Computed values

At the MACE-MPA-0 (machine-learned potential) level, Au4Ag4Sn in I4/mmm (remark: without LO-TO splitting) shows a highest-frequency Γ mode without LO–TO splitting of 126 cm^-1.
According to PET-OMat-S (machine-learned potential), Pd5Ag2S in I4mm (remark: without LO-TO splitting) has a highest-frequency Γ mode without LO–TO splitting of 332 cm^-1.